Computed values

crystal & space group & system & method & remark & result \\
\hline
Ni3Sn2Sb2 (nickel tin antimonide) & Cm & - & LDA & - & shortest Sn–neighbor distance in the first coordination shell 2.497 Å; distance from tin to the furthest atom in its first coordination sphere 2.940 Å \\
SnGeSi & Cm & - & PBE & - & shortest Sn–neighbor distance in the first coordination shell 2.588 Å; distance from tin to the furthest atom in its first coordination sphere 2.778 Å \\
Sn3MgO4 & - & sheet, +1.5% biaxial strain in its plane & PBEsol & doubtful & shortest Sn–neighbor distance in the first coordination shell 2.199 Å \\
PtP2SnSe6 & C2 & - & rev-vdW-DF2 & - & shortest Sn–neighbor distance in the first coordination shell 2.858 Å; distance from tin to the furthest atom in its first coordination sphere 3.270 Å \\
ordered Sn0.5Ge0.4Si0.1 & Cm & - & r²SCAN & - & shortest Sn–neighbor distance in the first coordination shell 2.620 Å; distance from tin to the furthest atom in its first coordination sphere 2.833 Å \\
ordered Sn0.5Ge0.5 & C2/m & - & PBEsol & - & shortest Sn–neighbor distance in the first coordination shell 2.843 Å; distance from tin to the furthest atom in its first coordination sphere 3.317 Å \\
copper cobalt tin selenide (Cu2CoSnSe4) & C2 & - & PBE & - & shortest Sn–neighbor distance in the first coordination shell 2.635 Å; distance from tin to the furthest atom in its first coordination sphere 2.639 Å \\
SnGe3Si2N8 & Pm & - & PBEsol & - & shortest Sn–neighbor distance in the first coordination shell 1.954 Å; distance from tin to the furthest atom in its first coordination sphere 2.035 Å \\
Sn2Si4C5Ge & Pm & - & r²SCAN & - & shortest Sn–neighbor distance in the first coordination shell 2.119 Å; distance from tin to the furthest atom in its first coordination sphere 2.431 Å \\
SnSi11 & Cm & - & r²SCAN & - & shortest Sn–neighbor distance in the first coordination shell 2.522 Å; distance from tin to the furthest atom in its first coordination sphere 2.577 Å \\
Sn3PtS6Se2 & Cm & - & r2SCAN+D3(BJ) & - & shortest Sn–neighbor distance in the first coordination shell 2.551 Å; distance from tin to the furthest atom in its first coordination sphere 2.679 Å \\
Ag2PdSn & Pm & - & r²SCAN & - & shortest Sn–neighbor distance in the first coordination shell 2.800 Å; distance from tin to the furthest atom in its first coordination sphere 3.119 Å \\
Ag3Zn3Sn2 intermetallic & Pm & - & r²SCAN & doubtful: the cell may not be fully relaxed & shortest Sn–neighbor distance in the first coordination shell 2.887 Å; distance from tin to the furthest atom in its first coordination sphere 3.285 Å \\
Ag3Cu3Sn2 intermetallic & Pm & - & PBEsol & - & shortest Sn–neighbor distance in the first coordination shell 2.759 Å; distance from tin to the furthest atom in its first coordination sphere 3.022 Å \\
VSnS3Se & P21/m & - & PBE+D3(BJ) & - & shortest Sn–neighbor distance in the first coordination shell 2.541 Å; distance from tin to the furthest atom in its first coordination sphere 2.715 Å \\
SnSTe & P21/m & - & PBE+D3(BJ) & - & shortest Sn–neighbor distance in the first coordination shell 2.615 Å; distance from tin to the furthest atom in its first coordination sphere 2.979 Å \\
SnHgSe2 (tin mercury selenide) & Cm & - & PBE+D3(BJ) & - & shortest Sn–neighbor distance in the first coordination shell 2.624 Å; distance from tin to the furthest atom in its first coordination sphere 2.738 Å \\
ordered Sn0.625Ge0.375 & Cm & - & r²SCAN & - & shortest Sn–neighbor distance in the first coordination shell 2.643 Å; distance from tin to the furthest atom in its first coordination sphere 2.838 Å \\
ordered PbSnS1.5Se0.5 & Pm & - & PBEsol & - & shortest Sn–neighbor distance in the first coordination shell 2.798 Å; distance from tin to the furthest atom in its first coordination sphere 3.014 Å \\
SiSn & Cm & - & r²SCAN & - & shortest Sn–neighbor distance in the first coordination shell 2.597 Å; distance from tin to the furthest atom in its first coordination sphere 2.822 Å \\
Sn3S2Se4 & C2/m & - & PBE+D3(BJ) & - & shortest Sn–neighbor distance in the first coordination shell 2.598 Å; distance from tin to the furthest atom in its first coordination sphere 2.725 Å \\
TiSn3S8 (titanium tin sulfide) & Pm & - & PBE+D3(BJ) & - & shortest Sn–neighbor distance in the first coordination shell 2.540 Å; distance from tin to the furthest atom in its first coordination sphere 2.663 Å \\